1. PtPdRuTa [Pmmm]: r2SCAN meta-GGA reflectance (450 nm) 59 %, reflectance (550 nm) 62 %, reflectance (633 nm) 62 %, reflectance (650 nm) 62 %
2. PuCs3F7 [Cm]: r²SCAN+U electrons per atom (filled shells, Cs 5p) 5.9, band centre from the valence band top (filled shells, Cs 5p) -6.07 eV, electrons per atom (filled shells, Pu 6d) 1.2, band centre from the valence band top (filled shells, Pu 6d) -3.27 eV, electrons per atom (filled shells, Pu 5f) 4.6, band centre from the valence band top (filled shells, Pu 5f) -1.06 eV
3. alpha-LaC2: r2SCAN meta-GGA (remark: metallic, and in good metals electrons carry most of the heat) electronic thermal conductivity by Wiedemann Franz at 300 K 45 W/(m K), bulk over shear modulus 2.51, longitudinal sound speed 5.30 km/s, transverse sound speed 2.71 km/s, mean sound speed 3.03 km/s, Debye temperature 350 K, minimum lattice thermal conductivity 0.90 W/(m K)
4. AlSrNaF6 [Pna2_1]: r2SCAN meta-GGA electrons per atom (filled shells, Al 3p) 0.5, band centre from the valence band top (filled shells, Al 3p) -2.72 eV, electrons per atom (filled shells, F 2p) 5.7, band centre from the valence band top (filled shells, F 2p) -1.40 eV
5. Co4Mn3Ge6 [Cmm2]: r2SCAN meta-GGA states at the Fermi level per eV per atom of its element (Mn 3d) 0.38, states at the Fermi level per eV per atom of its element (Co 3d) 0.40, states at the Fermi level per eV per atom of its element (Ge 4s) 0.013, states at the Fermi level per eV per atom of its element (Ge 4p) 0.11
6. RuNiSrAs2 [I-4m2]: r2SCAN meta-GGA magnetisation 0.058 T, spin polarisation at Fermi level 37 %
7. Cu2Pt3 [R-3m]: r2SCAN meta-GGA mean interband ε2 from 800 to 2500 nm 45
8. Cr2K5S6 [Cc]: r²SCAN+rVV10 magnetic moment 0.00 μB per atom
9. TiZr2As2 [P4/mbm]: r2SCAN meta-GGA states at the Fermi level 0.36 per eV per atom
10. Y2ScRu3 [Cmmm]: r2SCAN meta-GGA mean Bader basin volume (Y) 14.0 Å³, mean Bader basin volume (Sc) 10.5 Å³, mean Bader basin volume (Ru) 24.0 Å³
11. Al14ZnMg [Amm2]: r2SCAN meta-GGA states at the Fermi level 0.36 per eV per atom
12. InGdI6 [C2]: r²SCAN+rVV10 electron mass (at 4° from the normal to the bc plane) 1.0 m_e, electron mass (along b) 1.7 m_e, electron mass (at 4° from c) 2.5 m_e